First-principles data

wurtzite AlN (P6_3mc), germanium–scandium defect pair (GeAl–ScAl), charge 0, spin 1/2, about C1 symmetry, nucleus: Al with 4 N at 1.88 to 1.89 Å, 3.17 Å from the atom with the most spin | PBEsol on HSE06 geometries (remark: this charge is never the stable one; the isotropic part lacks core polarization) | isotropic ²⁷Al HFCC 36.2 MHz | ²⁷Al anisotropic hyperfine constant b (A∥ = a + 2b) 1.93 MHz